Calculated properties

Au-Cu-Sn compound AuCuSn2 (P-6m2, no. 187)
functional: PET-OMat-S (machine-learned potential)
average volume per atom: 21.6 Å^3/atom

silver lithium oxide AgLi7O4 (Cm, no. 8)
functional: GGA-PBEsol
average Ag-site bond length (10 nearest neighbors): 2.450 Å